Computed values

Calculations on lithium niobite (NbLiO2) ((0001)-plane biaxial strain: +0.5%) with GW (G₀W₀@PBE) (remark: doubtful: the step to a band edge, which was taken from another method's bands, may not hold here) yield a theoretical energy band gap of 2.4 eV. Calculations on Ta2ScLaO8 (space group Cm) (-1% [100] uniaxial strain) with DFT-PBEsol yield an atomic volume of 13 Å³/atom. With DFT-PBEsol, we obtain for MoVTiN3 (space group P3m1) (under 4 GPa) an atomic volume of 9 Å³/atom. With DFT-PBE, we obtain for Hf2Ge (space group I4/mcm) an atomic volume of 19 Å³/atom. With DFT-PBEsol, we obtain for CrBaS2 (space group P4/nmm) a density of 4.560 g cm⁻³, an avg. NN distance rNN of 2.544 Å, a unit-cell parameter a of 4.539 Å, a c-axis lattice parameter of 8.958 Å and an average of the 5 shortest interatomic distances from the Cr site of 2.389 Å. Calculations on MoZrCS (space group P6_3mc) (P3m1 configuration, 100% heteroatomic pairs) with DFT-PBEsol yield an atomic volume of 14 Å³/atom. Calculations on FeNiO2 (space group C2/m) (+1% uniaxial strain along [010]) with SCAN yield a net magnetization of 0.0 μB/atom. Calculations on TaPb2LaO6 (space group R-3) (R-3 configuration, 73% heteroatomic pairs) with HSE06@PBE yield a theoretical energy band gap of 3.9 eV. With DFT (LDA), we obtain for Co2OS (space group R-3m) (spins alternating (0001) planes) a net magnetization of 0.0 μB/atom. With DFT-PBEsol, we obtain for VC (space group Fm-3m) (on the lattice of TaC) a bulk modulus of 109 GPa. With DFT-PBE, we obtain for SnAuAg2 (space group F-43m) a N(E) within ~0.2 eV of EF of 0.236 states/eV per atom and a Fermi-surface average of vF of 10.33 10⁵ m/s. Calculations on Ga2TeS (space group P4/mmm) with SCAN yield an atomic volume of 22 Å³/atom. Calculations on Cd3SeTe2 (space group I4/mmm) with DFT-PBEsol yield a N(E) within ~0.2 eV of EF of 0.347 states/eV per atom. With LAK, we obtain for Mg2LaPd9 (space group R-3m) (on the lattice of Mg2LaNi9) a N(E) within ~0.4 eV of EF of 0.488 states/eV per atom. Calculations on InAlPAs (space group R3m) (-1% biaxial strain in the (10-10) plane) with DFT-PBEsol yield a unit-cell parameter a of 4.088 Å, a c-axis lattice parameter of 19.89 Å, a density of 4.324 g cm⁻³, an avg. NN distance rNN of 2.457 Å, a minimum first-shell coordination distance d_min of As of 2.430 Å and a longest As bond length in the first coordination shell of 2.560 Å. Calculations on α-NaS (uniaxial ε_[1-100] = -3%, ε⊥ = 0) with HSE06@PBE yield a theoretical smallest valence-to-conduction band gap at the same k-point of 2.672 eV. With PW91+SOC, we obtain for ordered In0.5Ga0.5P (space group R-3m) a N(E) within ~0.2 eV of EF of 0.556 states/eV per atom and a Fermi-surface average of vF of 6.657 10⁵ m/s. With PW91, we obtain for TaLuO4 (space group P-4m2) (remark: doubtful) a conduction-band effective mass of 0.67 m_0. Experiment gives Ni (Fm-3m) a saturation moment per atom of 0.6 μB (fcc). With rSCAN, we obtain for Ni (space group Fm-3m) a net magnetization of 0.7 μB/atom. Calculations on ordered Hf0.5Zr0.5O2 (space group P-4m2) ((001)-plane biaxial strain: +1.5%) with WC yield an atomic volume of 11 Å³/atom. Calculations on Si3CO8 (space group P1) with mBJ yield a conduction-band effective mass of 0.73 m_0. Calculations on rock-salt ScN (space group Fm-3m) with AM05+SOC yield a N(E) within ~0.2 eV of EF of 0.030 states/eV per atom. With DFT (LDA), we obtain for GeSi5N8 (space group I-4) (+1.6% biaxial strain in the (001) plane, other dimensions held) (remark: doubtful) a hole conductivity effective mass (directional harmonic mean) of 1.330 m_0. Calculations on Ba2NF (space group P-3m1) ((0001)-plane biaxial strain: +4.5%) with GW (G₀W₀@PBE) yield a theoretical smallest valence-to-conduction band gap at the same k-point of 2.138 eV.